Simulation summary

Bi at the Σ13 (431)[-111] symmetric tilt grain boundary in bcc Mo, most stable site, one solute atom per 1.01 nm²; r²SCAN; solute-to-nearest-Mo distance for the Bi solute: 2.79 Å; Bi solute charge from Bader analysis: -0.25 e; bismuth solute atomic volume from Voronoi analysis: 19.3 Å^3